Computed values

PBEsol run on BaMg2S3 in P-3m1 finished: V/N = 22 Å³ per atom
r²SCAN run on CsScSe₂ in R-3m, #166 finished: V/N = 29 Å³ per atom
PBEsol run on KBaSb in F-43m, #216 finished: V/N = 45 Å³ per atom
r²SCAN+SOC run on ScTaB₄ in Immm, #71 finished: ΔE_f = -1.0 eV atom⁻¹
PBEsol run on TiCu₃ in Pmmn, #59, uniaxial strain ∥ [100]: -0.5% finished: density of states N(E) averaged over approximately E_F ± 0.2 eV = 0.647 states/eV per atom, strain energy = 0.226 meV per atom, uniaxial stress (tension positive) = -1.258 GPa
HSE06 run on ordered Ba₀.₅Sr₀.₅Au₂AgZn₂ in C2/m, #12, pressure: 1.5 GPa finished: calculated E_gap = 0.0 eV
MACE-MPA-0 (machine-learned potential) run on AuVO₃ in R-3, #148 (remark: doubtful: the cell is unstable against strain in DFT) finished: elastic constant C11 = 145.1 GPa, elastic constant C12 = 119.0 GPa, elastic constant C13 = 62.13 GPa, elastic constant C33 = 122.8 GPa, elastic constant C44 = -57.18 GPa
r²SCAN run on NbPtAg₄ in F-43m, #216, same cell size and shape as NbPtCu₄ finished: density of states N(E) averaged over approximately E_F ± 0.2 eV = 0.544 states/eV per atom
r²SCAN+D3(BJ) run on Cs₂NaInCl₆ in Fm-3m, #225 finished: mean electronic dielectric constant ε_∞ = 2.793, long-wavelength refractive index n_∞ averaged over polarisation directions = 1.671, birefringence (n_e − n_o) = 0.000
r²SCAN run on SrRhGa₃ in I4mm, #107 finished: ΔE_f = -0.6 eV atom⁻¹
r²SCAN run on inverse perovskite Sr₃SnO, uniaxial strain ∥ [001]: -1.6% finished: lowest Γ-point phonon frequency excluding acoustic modes (imaginary reported as negative) = 82.98 1/cm
HSE06 run on ordered Hg₀.₂₅Cd₀.₇₅S in R3m, #160 finished: calculated E_gap = 1.5 eV
PBEsol run on RbScZnBr₆ in P312, #149 finished: ε(0) = 9
rVV10 run on BiSb3SeTe5 in Pm, on the lattice of InSb3SeTe5 finished: calculated E_gap = 0.0 eV
vdW-DF3-opt1 run on PtSn₂ in I4/mcm, #140 finished: density of states N(E) averaged over approximately E_F ± 0.2 eV = 0.505 states/eV per atom
HSE06 run on Ga3AsSb2 in Cmc21 finished: calculated E_gap = 0.5 eV
PBEsol+SOC run on Ba2VO4 in I4/mmm finished: density of states N(E) averaged over approximately E_F ± 0.2 eV = 0.553 states/eV per atom, maximum site-projected spin moment = 0.701 Bohr magnetons, largest orbital moment magnitude on any atom = 0.042 Bohr magnetons
LDA run on ScGaN2 in R3m (remark: doubtful: it includes the strain energy of another functional's geometry) finished: ΔE_f = -1.3 eV atom⁻¹
PBEsol run on Au₂Al in I4/mcm, #140, same cell size and shape as Au₂In (remark: doubtful) finished: density of states N(E) averaged over approximately E_F ± 0.2 eV = 0.333 states/eV per atom
r²SCAN+SOC run on SbGa₃N₃As in Cm, #8 finished: V/N = 15 Å³ per atom
r²SCAN run on MnGaSi in I4/mmm finished: lattice parameter a = 2.941 Å, length of lattice vector c = 18.32 Å, density ρ = 6.403 g/cm3, mean distance to the closest neighbouring atom = 2.398 Å
PBEsol run on Ca₂PdH₄ in I4/mmm, #139 finished: elastic constant C13 = 28.68 GPa, elastic constant C33 = 102.1 GPa, elastic constant C44 = 26.03 GPa, Poisson's ratio ν_H in the Hill approximation = 0.245, longitudinal wave velocity of the polycrystalline aggregate = 5.002 km/s, speed of sound (shear waves, polycrystal) = 2.908 km/s
HSE06 run on Y₄SnN₂S in P-6m2, #187 finished: V/N = 19 Å³ per atom
PET-OMAD-S (machine-learned potential) run on Pt₅In in P-62m, #189 finished: ΔE_f = -0.2 eV atom⁻¹
HSE06 run on TaNbCu₃Ru₃ in P4mm, #99 finished: calculated E_gap = 0.0 eV
r²SCAN run on Nb₈Cr in I4/mmm, #139 (remark: without LO-TO splitting) finished: maximum zone-center phonon frequency (no LO-TO splitting) = 211 1/cm
r²SCAN+D3(BJ)-ATM run on NbTa3CN3 in P3m1 finished: V/N = 11 Å³ per atom
vdW-DF2 run on Hg₆ZnS₂Se₅ in R3m, #160 finished: ΔE_f = -0.1 eV atom⁻¹
MACE-MPA-0 (machine-learned potential) run on Ga4In2PSb5 in P3m1, -1.2% biaxial strain in the (11-20) plane (remark: without LO-TO splitting) finished: maximum zone-center phonon frequency (no LO-TO splitting) = 334 1/cm
PBEsol run on PbSn₄S₅ in C2/m, #12 finished: ΔE_f = -0.5 eV atom⁻¹
LDA run on Sr₈RuIr₃ in Pm-3m, #221, uniaxial strain ∥ [111]: +1% finished: density of states N(E) averaged over approximately E_F ± 0.4 eV = 0.674 states/eV per atom, strain energy = 0.111 meV per atom, uniaxial stress (tension positive) = 0.136 GPa
r²SCAN run on ZrTi₂O₆ in Cm, #8 finished: V/N = 12 Å³ per atom